binary-encounter-Bethe (BEB) theory on Hartree-Fock orbitals with an ωB97M-V threshold predicts that gaseous TeH(hmds) (name: (bis(trimethylsilyl)amido)hydridotellurium) (remark: not checked against measurements) has a total ionisation cross section σ_ion for 70 eV electrons of 30.5 Å², a total ionisation cross section σ_ion for 100 eV electrons of 29.2 Å², a total ionisation cross section σ_ion for 200 eV electrons of 22.5 Å², a total ionisation cross section σ_ion for 500 eV electrons of 12.9 Å² and a total ionisation cross section σ_ion for 1000 eV electrons of 7.73 Å².
PBE0-D3(BJ)//ωB97X-D3(BJ) gives the gas-phase reaction between B(CH3)3 and atomic Cl yielding B(CH2)(CH3)2 and HCl by abstraction a ΔH of reaction at 298 K of -33.3 kJ mol⁻¹.